At the ωB97X-D3(BJ) level, gaseous AsMe2(NHtBu)⁺ (doublet, cation of: (tert-butylamino)dimethylarsine) shows a net Hirshfeld charge on the As atom of 0.47 e, a Hirshfeld charge q of the least positively charged methyl ligand of 0.11 e, a highest Hirshfeld charge on any one methyl ligand of 0.12 e, a Hirshfeld charge on the t-butylamido ligand of 0.30 e, a Hirshfeld ρs(As) of 0.44 and a lowest Hirshfeld ligand spin population ρs(CH3) of 0.06.